We ran MACE-MPA-0 (machine-learned potential) on Al3B2P2As3 (R3m) ((11-20) in-plane biaxial strain of -3%) and found that its strain energy is 16.62 meV/atom and its direction-averaged in-plane stress σ_ip (positive for tension) is -4.787 GPa.